[GGA-PBEsol] GeSiO₄ (P4̄2₁m), (100) biaxial strain, ε = -0.8% (remark: without LO-TO splitting): highest zone-center phonon = 881 cm⁻¹
[r²SCAN] CoV3P4 (Pm): density of states within about 0.2 eV of the Fermi level = 0.691 states/eV per atom
[vdW-DF2] Cu₃Ni₂Co₂ (Imm2), P = 8 GPa: magnetic moment = 0.54 μB per atom
[PBEsol+DMFT] C14H20MnN2O10 (P-1): largest lasting moment of a d shell in the paramagnet = 4.870 μB, largest instantaneous moment of a d shell = 4.883 μB